At the PBEsol ΔSCF on r²SCAN+rVV10 geometries level, a C atom (in C3H7O; bonded to H, O and 2 C) of the adsorbed product of the step Ti(OiPr)4 → Ti(OiPr)3* + OiPr* on bare wurtzite ZnO(10-10) (coverage 0.75 per nm²) (remark: its lab check passed, but had no case like this; the product may have lower forms) shows a C 1s binding energy (referenced to the vacuum level of the adsorbate-free surface, calibrated to one measured line) of 290.90 eV.
According to PBEsol ΔSCF on r²SCAN+rVV10 geometries, a C atom (in C13H17HfO; bonded to H, 2 C and Hf; one of 8 alike) of reacted Hf(MeCp)2Me(OMe) (split into C13H17HfO (on O) and CH3 (on Cu)) on clean (111)-oriented Cu₂O surface (surface coverage 0.81 nm⁻²) (remark: its lab check passed, but had no case like this; another termination may be more stable; the surface is metastable, as it has a lower form; includes a rearrangement of the slab; other products may be lower) has a C 1s binding energy (referenced to the vacuum level of the adsorbate-free surface, calibrated to one measured line) of 289.83 eV.
According to r²SCAN ΔSCF on r²SCAN+rVV10 geometries, a C atom (in C7H9Mn; bonded to H, 2 C and Mn; one of 4 alike) of the adsorbed product of the step O-H* + Mn(EtCp)2 → O-Mn(EtCp)* + EtCpH on α-cristobalite SiO₂(101) surface with 4.9 single silanol groups per nm² (surface coverage 0.61 nm⁻²) (remark: its lab check passed, but had no case like this; the product may have lower forms) has a C 1s binding energy (referenced to the vacuum level of the adsorbate-free surface, calibrated to one measured line) of 289.38 eV.
At the RPBE ΔSCF on r²SCAN+rVV10 geometries level, a C atom (in C2H6Al; bonded to 3 H and Al) of the adsorbed product of the step AlMe3 → AlMe2* + Me* on adsorbate-free Pd (111) facet (surface coverage 0.95 nm⁻²) (remark: its lab check passed, but had no case like this; the product may have lower forms) shows a binding energy of the C 1s photoemission line (zero at the Fermi level, calibrated using one measured line) of 283.38 eV.
According to HSE06 ΔSCF on r²SCAN+rVV10 geometries, a C atom (in C5H5Mg; bonded to H, 2 C and Mg; one of 5 alike) of the adsorbed product of the step O-H* + MgCp2 → O-Mg(C5H5)* + CpH on OH- and H-passivated Ge(100)-2×1 (one of each per dimer, OH lining one side of the row and H the other) (surface coverage 0.78 nm⁻²) (remark: its lab check passed, but had no case like this; the product may have lower forms) has a C 1s binding energy (referenced to the vacuum level of the adsorbate-free surface, calibrated to one measured line) of 288.66 eV.
At the PBEsol ΔSCF on r²SCAN+rVV10 geometries level, a C atom (in C2H5Al; bonded to 2 H and Al) of the adsorbed product of the step O-AlMe2* + O → O-AlMe(CH2)* + OH (earlier: AlMe3 monomer binds at O-H and loses Me as CH4) on hydroxylated α-Al₂O₃ (0001) facet with bridge-bonded OH at a surface concentration of 15.3/nm² (surface coverage 0.73 nm⁻²) (remark: its lab check passed, but had no case like this; the product may have lower forms; less sure, as electrons probably drifted into a level that the hole pulls down; about the mean of a spin-split line) shows a C 1s binding energy (referenced to the vacuum level of the adsorbate-free surface, calibrated to one measured line) of 287.88 eV.
According to PBEsol ΔSCF on r²SCAN+rVV10 geometries, a C atom (bonded to 3 H and O; one of 3 alike) of intact adsorbed SiPh(OMe)3 on bare Cu(111) (coverage 0.67 per nm²) (remark: its lab check passed, but had no case like this) has a binding energy of the C 1s photoemission line (zero at the Fermi level, calibrated using one measured line) of 286.46 eV.
At the PBEsol ΔSCF on r²SCAN+rVV10 geometries level, a C atom (in C9H17N2Zr; bonded to 3 H and N; 1.6 Å above the adsorbate-free surface's top heavy atom) of the adsorbed product of the step ZrCp(NMe2)3 → Zr(C5H5)(NMe2)2* + NMe2* on bare monoclinic-phase HfO₂ (1̄11) substrate (surface coverage 0.76 nm⁻²) (remark: its lab check passed, but had no case like this; the product may have lower forms) shows a C 1s binding energy (referenced to the vacuum level of the adsorbate-free surface, calibrated to one measured line) of 291.00 eV.
At the r²SCAN ΔSCF on r²SCAN+rVV10 geometries level, a C atom (in C5H16NSi, which has no bond to the surface; bonded to 3 H and N; one of 2 alike) of reacted SiMe3(NMe2) (turned into C5H16NSi (with H from the slab, with no bond to the surface)) on GaN(0001) with 75% OH and 25% H₂O on the top-layer Ga sites (surface coverage 0.95 nm⁻²) (remark: its lab check passed, but had no case like this; the slab has an unscreened polarization field; the surface is metastable, as it has a lower form; the slab's own field lowers the top's lines by roughly 0.2 eV against the substrate's; other products may be lower) shows a C 1s binding energy (referenced to the vacuum level of the adsorbate-free surface, calibrated to one measured line) of 291.63 eV.
At the PBEsol ΔSCF on r²SCAN+rVV10 geometries level, a C atom (in CO; bonded to O, and to 3 Rh of the surface; one of 2 alike) of the adsorbed product of the step Co(C5H5)(CO)* → Co(C5H5)* + CO* (earlier: CoCp(CO)2 dissociates at its bond to CO) on bare Rh(111) (coverage 1.01 per nm²) (remark: its lab check passed, but had no case like this; may be in another magnetic state; the product may have lower forms) shows a binding energy of the C 1s photoemission line (zero at the Fermi level, calibrated using one measured line) of 285.42 eV.
According to r²SCAN ΔSCF on r²SCAN+rVV10 geometries, a C atom (bonded to O and Mo, and to Pt of the surface; one of 3 alike) of intact adsorbed Mo(CO)6 on bare Pt(111) (coverage 0.94 per nm²) (remark: its lab check passed, but had no case like this; at best metastable, as a reacted form is lower) has a binding energy of the C 1s photoemission line (zero at the Fermi level, calibrated using one measured line) of 285.95 eV.
At the PBEsol ΔSCF on r²SCAN+rVV10 geometries level, a C atom (bonded to H, 2 C and Hf; C-C 1.40 to 1.43 Å, C-Hf 2.50 Å; one of 3 alike) of intact adsorbed Hf(MeCp)2Me(OMe) on adsorbate-free Ru (0001) facet (surface coverage 0.63 nm⁻²) (remark: its lab check passed, but had no case like this; partly dissociated, with a bond stretched by over 18%; at best metastable, as a reacted form is lower) shows a binding energy of the C 1s photoemission line (zero at the Fermi level, calibrated using one measured line) of 284.51 eV.
According to r²SCAN ΔSCF on r²SCAN+rVV10 geometries, a C atom (in C3H9Si; bonded to 3 H and Si) of reacted SiHMe3 (split into C3H9Si (on Ta) and H (on Ta)) on adsorbate-free Ta (110) facet (surface coverage 0.81 nm⁻²) (remark: its lab check passed, but had no case like this; other products may be lower) has a binding energy of the C 1s photoemission line (zero at the Fermi level, calibrated using one measured line) of 283.83 eV.
According to HSE06 ΔSCF on r²SCAN+rVV10 geometries, a C atom (bonded to O, and to Si of the surface) of intact adsorbed CO on p(2×2) asymmetric-dimer phase of clean Si₀.₅Ge₀.₅(100) (surface coverage 0.82 nm⁻²) (remark: one random arrangement of the alloy; less sure, as electrons probably drifted into a level that the hole pulls down) has a C 1s binding energy (referenced to the vacuum level of the adsorbate-free surface, calibrated to one measured line) of 292.06 eV.
At the HSE06 ΔSCF on r²SCAN+rVV10 geometries level, a C atom (in C2H5S; bonded to 3 H and C) of reacted EtSH (split into C2H5S (on Si) and H (on C)) on unterminated 4H-SiC(112̄0) surface (surface coverage 0.93 nm⁻²) (remark: its lab check passed, but had no case like this; other products may be lower) shows a C 1s binding energy (referenced to the vacuum level of the adsorbate-free surface, calibrated to one measured line) of 289.83 eV and a XPS chemical shift of C 1s from the substrate component of 1.94 eV.
At the r²SCAN ΔSCF on r²SCAN+rVV10 geometries level, a C atom (in C4H10GaO3; bonded to 2 H, C and Ga; C-C 1.54 Å, C-Ga 1.97 Å) of the adsorbed product of the step O-GaEt2* + O3 → O-GaEt(CH2CH2-OOOH)* (earlier: GaEt3 binds at O-H and loses Et as C2H6) on (010) β-Ga₂O₃ hydroxylated to 5.8 bridging and 5.8 terminal OH/nm² (surface coverage 0.73 nm⁻²) (remark: its lab check passed, but had no case like this; the product may have lower forms) shows a C 1s binding energy (referenced to the vacuum level of the adsorbate-free surface, calibrated to one measured line) of 288.54 eV.
According to r²SCAN ΔSCF on r²SCAN+rVV10 geometries, a C atom (bonded to 3 H and Ga, and to Co of the surface) of intact adsorbed GaMe3 on bare Co(0001) (coverage 1.19 per nm²) (remark: its lab check passed, but had no case like this; at best metastable, as a reacted form is lower) has a binding energy of the C 1s photoemission line (zero at the Fermi level, calibrated using one measured line) of 282.97 eV.
According to r²SCAN ΔSCF on r²SCAN+rVV10 geometries, a C atom (in C6H18N3Zr; bonded to 3 H and N; one of 6 alike) of the adsorbed product of the step O-H* + Zr(NMe2)4 → O-Zr(NMe2)3* + HNMe2 on amorphous Ta₂O₅ with 4.7 OH groups/nm² (surface coverage 0.79 nm⁻²) (remark: its lab check passed, but had no case like this; one small patch, and a learned potential made the glass; the surface is metastable, as it has a lower form; the product may have lower forms) has a C 1s binding energy (referenced to the vacuum level of the adsorbate-free surface, calibrated to one measured line) of 290.17 eV.
At the PBEsol ΔSCF on r²SCAN+rVV10 geometries level, a C atom (in CH3; bonded to 3 H, and to Si of the surface) of reacted CH2 (turned into CH3 (with H from the slab, on Si)) on Si(111):H with a single H on every topmost Si atom (surface coverage 0.87 nm⁻²) (remark: other products may be lower) shows a C 1s binding energy (referenced to the vacuum level of the adsorbate-free surface, calibrated to one measured line) of 288.76 eV.
At the PBEsol ΔSCF on r²SCAN+rVV10 geometries level, a C atom (in C2H6Al; bonded to 3 H and Al; C-Al 1.98 Å) of the adsorbed product of the step AlMe3 → AlMe2* + Me* on clean (110)-oriented InAs surface (surface coverage 0.64 nm⁻²) (remark: its lab check passed, but had no case like this; the product may have lower forms) shows a C 1s binding energy (referenced to the vacuum level of the adsorbate-free surface, calibrated to one measured line) of 288.33 eV.
At the HSE06 ΔSCF on r²SCAN+rVV10 geometries level, a C atom (bonded to 3 H and N; one of 8 alike) of intact adsorbed Hf(NMe2)4 on clean (110)-oriented InP surface (surface coverage 0.68 nm⁻²) (remark: its lab check passed, but had no case like this) shows a C 1s binding energy (referenced to the vacuum level of the adsorbate-free surface, calibrated to one measured line) of 290.39 eV.
At the r²SCAN ΔSCF on r²SCAN+rVV10 geometries level, a C atom (in C4H10O3P; bonded to 2 H, C and P) of reacted BuPO3H2 (split into C4H10O3P (on Mo) and H (on O)) on Mo(110)-(2×1) with 0.5 ML of O in threefold hollow sites (surface coverage 0.55 nm⁻²) (remark: its lab check passed, but had no case like this; other products may be lower) shows a binding energy of the C 1s photoemission line (zero at the Fermi level, calibrated using one measured line) of 285.26 eV.
At the HSE06 ΔSCF on r²SCAN+rVV10 geometries level, a C atom (bonded to H and 2 C) of intact adsorbed acetylacetone (enol) on fluorine-passivated anatase TiO₂(101), 5.2 terminal + 5.2 bridging F per nm² (surface coverage 0.86 nm⁻²) (remark: its lab check passed, but had no case like this; a bond of the surface opens) shows a C 1s binding energy (referenced to the vacuum level of the adsorbate-free surface, calibrated to one measured line) of 291.47 eV.
According to RPBE ΔSCF on r²SCAN+rVV10 geometries, a C atom (bonded to 3 H and C) of intact adsorbed Pt(MeCp)Me3 on adsorbate-free W (110) facet (surface coverage 0.88 nm⁻²) (remark: its lab check passed, but had no case like this; partly dissociated, with a bond stretched by over 18%; at best metastable, as a reacted form is lower) has a binding energy of the C 1s photoemission line (zero at the Fermi level, calibrated using one measured line) of 284.83 eV.